Computed values

Calculations on polar orthorhombic ZrO2 with Ce substituting for 6.25% of the cations (film orientation (111), +1% biaxial strain, single quasi-random Zr30Ce2O64 supercell, lowest unconstrained path located for switching 32 formula units) with r2SCAN (remark: not checked against measurements; its saddle is one of uniform reversal) yield a polarization switching barrier of 26.6 meV per formula unit.